Calculated properties

germanium selenide (GeSe), two-dimensional (2D) nanosheet
functional: PW91
VBM depth below vacuum: 4.61 eV

silicon phosphide (SiP), two-dimensional (2D) nanosheet
functional: LAK
VBM depth below vacuum: 6.15 eV

arsenic triiodide (AsI3), two-dimensional (2D) nanosheet, +0.5% biaxial strain in its plane
functional: HSE06@PBE
VBM depth below vacuum: 6.52 eV

InSbTe3, two-dimensional (2D) nanosheet
functional: LDA
remark: doubtful
VBM depth below vacuum: 5.07 eV